Calculated properties

Calculations on an atomically thin sheet of PtSe2 (platinum diselenide) (two layers, parallel, Se over Pt) with HSE yield a calculated Eg (direct) of 1.688 eV.
With LDA+SOC, we obtain for an atomically thin sheet of NbS2 (niobium disulfide) a N(E) within ~0.2 eV of EF of 0.850 states/eV per atom.
With GGA-PBE, we obtain for Ti4Ag2LiCu (space group P4mm) (1 + 1 superlattice) an E_f of -0.05 eV per atom.
Calculations on a sheet of Sb2Se2Te (two layers, parallel, Se over Te) with r²SCAN (remark: doubtful) yield an electron affinity (EA) of 4.06 eV.
Calculations on NbTaSi4 (space group F222) with r²SCAN yield a volume of 14.6 Å^3/atom.
With mBJ, we obtain for HfZrSn2O8 (space group P-1) (1 + 1 superlattice) a calculated energy band gap of 4.18 eV.
Calculations on Li2CuHgSb2 (space group P3m1) (3 + 3 superlattice) with SevenNet-0 (machine-learned potential) yield an E_f of -0.28 eV per atom.
Calculations on WO3 (space group Pm-3m) with GW (G₀W₀@PBE) yield a calculated energy band gap of 1.00 eV. As measured, WO3 (P21/c) has a band gap of 2.62 eV.
Calculations on In3As2Sb (space group P3m1) with PET-OMAD-S (machine-learned potential) yield a volume of 30.3 Å^3/atom.
With r²SCAN, we obtain for Ta2HfNbV2C4 (space group Pm) (1 + 1 superlattice) an average distance between Nb and its 3 nearest neighbours of 2.147 angstrom and an average distance between Hf and its 3 nearest neighbours of 2.201 angstrom.
Calculations on an atomically thin sheet of LaLuGeI2 with PBEsol+D3(BJ) yield a calculated energy band gap of 0.23 eV.
Calculations on Fe2CoPt3NiRh (space group Pmm2) (1 + 1 superlattice) with SevenNet-0 (machine-learned potential) yield a shear modulus (VRH average) of 60.94 GPa, a Hill-averaged Young's modulus of 163.2 GPa and a maximum phonon frequency at Γ (simulation cell) of 204.2 1/cm.